First-principles data

At the r2SCAN+SOC level, Y2IrIn [P4/mmm, #123] (remark: doubtful) shows an electronic density of states near the Fermi level (within about 0.2 eV) of 0.429 states/eV per atom. At the LDA level, the (110) surface of Sc5RuAl4 [P4/mmm, #123] (slab thickness = 9.3 Å) shows an electronic density of states near the Fermi level (within about 0.2 eV) of 0.670 states/eV per atom. According to HSEsol, the (101) surface of GdFe2B2 [I4/mmm, #139] (slab thickness = 6.7 Å) has an electronic density of states near the Fermi level (within about 0.2 eV) of 0.165 states/eV per atom, a spin polarization around the Fermi energy of 87.26 % and a largest single-site spin moment (m_max) of 6.950 μB. According to HSE, the (10-10) surface of IrCo5 [P-62m, #189] (slab thickness = 3.8 Å) has an electronic density of states near the Fermi level (within about 0.2 eV) of 0.217 states/eV per atom and a spin polarization around the Fermi energy of -10.63 %. At the HSE level, the (10-10) surface of ScMoO2 [R-3m, #166] (slab thickness = 8.7 Å) (remark: doubtful: the cells may differ in a second way, such as a distortion that only some of them made, so their differences needn't come from the stated change) shows an electronic density of states near the Fermi level (within about 0.2 eV) of 0.231 states/eV per atom. At the LDA level, Ba2Pd6CuP [R-3m, #166] shows an electronic density of states near the Fermi level (within about 0.2 eV) of 0.270 states/eV per atom. At the r²SCAN level, ordered Ta3W0.5Mo0.5 [I4/mmm, #139] shows an electronic density of states near the Fermi level (within about 0.2 eV) of 1.058 states/eV per atom. At the rVV10 level, a two-dimensional structure of Sn2Te3 [R-3m, #166] (thickness of 2 layers) (remark: doubtful) shows an electronic density of states near the Fermi level (within about 0.2 eV) of 0.602 states/eV per atom. According to EV93, the (110) surface of La4YIn5 [P4/mmm, #123] (slab thickness = 10.8 Å) has an electronic density of states near the Fermi level (within about 0.2 eV) of 0.810 states/eV per atom. At the HSE level, the (101) surface of Co2Al3 [I4/mmm, #139] (slab thickness = 8.6 Å) shows an electronic density of states near the Fermi level (within about 0.2 eV) of 0.240 states/eV per atom, a spin polarization around the Fermi energy of 25.26 % and a largest single-site spin moment (m_max) of 1.628 μB. According to vdW-DF-cx, the (100) surface of CrIr [Pmma] (12.5 Å film) has an electronic density of states near the Fermi level (within about 0.2 eV) of 0.878 states/eV per atom. At the HSE level, the (001) surface of Ti3Rh [Cmcm, #63] (slab thickness = 17.5 Å) shows an electronic density of states near the Fermi level (within about 0.2 eV) of 0.522 states/eV per atom. According to HSE, the (11-20) surface of MnFe2Ni [P3m1] (4.9 Å film) has an electronic density of states near the Fermi level (within about 0.2 eV) of 0.224 states/eV per atom, a spin polarization around the Fermi energy of 20.35 % and a largest single-site spin moment (m_max) of 4.370 μB. According to GGA-PBEsol, ordered Mg2PtIn0.5Al0.5 [P-6m2, #187] has an electronic density of states near the Fermi level (within about 0.2 eV) of 0.336 states/eV per atom, an isotropic shear modulus μ (Hill approximation) of 40.55 GPa, a VRH Young's modulus of 106.2 GPa, a second-order elastic constant C11 of 166.4 GPa, a second-order elastic constant C12 of 97.26 GPa and a second-order elastic constant C13 of 45.96 GPa. At the LDA level, a slab cut parallel to the (110) plane of Hf3RuPd2 (around 9 angstroms thick, outermost palladium swapped out for platinum) shows an electronic density of states near the Fermi level (within about 0.2 eV) of 0.778 states/eV per atom. At the HISS level, a slab cut parallel to the (11-20) plane of TiAuAl (thickness t ≈ 11 Å) shows an electronic density of states near the Fermi level (within about 0.2 eV) of 0.416 states/eV per atom. According to vdW-DF-C09, the (100) surface of Nb2Fe [I4/mmm] (7.8 Å film) has an electronic density of states near the Fermi level (within about 0.2 eV) of 1.334 states/eV per atom, a spin polarization around the Fermi energy of -7.38 % and a largest single-site spin moment (m_max) of 2.313 μB. According to HISS, the (11-20) surface of Pt3Cu4 [R3m, #160] (slab thickness = 6.7 Å) has an electronic density of states near the Fermi level (within about 0.2 eV) of 0.328 states/eV per atom. At the vdW-DF2 level, Ca3Pd4Sn2 [C2/m, #12] (remark: doubtful) shows an electronic density of states near the Fermi level (within about 0.2 eV) of 0.460 states/eV per atom. According to r2SCAN+SOC, the (100) surface of Ag2Zn3Ga2 [C2/m] (13.0 Å film) (remark: doubtful) has an electronic density of states near the Fermi level (within about 0.2 eV) of 0.327 states/eV per atom. According to r2SCAN+SOC, the (110) surface of Ti2Ga3 [P4/m, #83] (slab thickness = 17.6 Å) has an electronic density of states near the Fermi level (within about 0.2 eV) of 0.622 states/eV per atom. At the r2SCAN+rVV10 level, the (110) surface of Ta4Mn [I4/m, #87] (slab thickness = 10.2 Å) shows an electronic density of states near the Fermi level (within about 0.2 eV) of 0.808 states/eV per atom. According to r2SCAN+rVV10, the (110) surface of RuCoGa2 [Fm-3m] (4.1 Å film) has an electronic density of states near the Fermi level (within about 0.2 eV) of 0.573 states/eV per atom, a spin polarization around the Fermi energy of -31.00 % and a largest single-site spin moment (m_max) of 1.836 μB. At the HSE level, the (100) surface of LaRuPdSi2 [I-4m2, #119] (slab thickness = 8.2 Å) (remark: doubtful) shows an electronic density of states near the Fermi level (within about 0.2 eV) of 0.344 states/eV per atom.